Simulation summary

Compound	Space group	Functional	Remark	B/G ratio	Longitudinal acoustic velocity [km/s]	v$_t$ [km/s]	Debye sound velocity v$_D$ [km/s]	Debye temperature [K]	Glass limit of κ$_{lat}$ [W m-1 K-1]
Zr3Rh2AuZn3	P-62m	r²SCAN	metallic, and in good metals electrons carry most of the heat	3.04	4.75	2.27	2.55	295	0.78
orthorhombic Zr$_2$WO$_4$(PO$_4$)$_2$	Pbcn, No. 60	r²SCAN	-	1.84	5.51	3.09	3.44	408	1.0